{"formula": "Dy2O3", "sg": "Ia-3", "case": "interstitial Ta", "xc": "DD-RSH-CAM", "distance from the Ta atom to its nearest neighbour, O (charge +5) [Å]": 1.97, "distance from the Ta atom to its nearest neighbour, O (charge +4) [Å]": 2.02, "distance from the Ta atom to its nearest neighbour, O (charge +3) [Å]": 2.11, "distance from the Ta atom to its nearest neighbour, O (charge +2) [Å]": 2.19, "distance from the Ta atom to its nearest neighbour, O (charge +1) [Å]": 2.23, "distance from the Ta atom to its nearest neighbour, O (charge 0) [Å]": 2.27}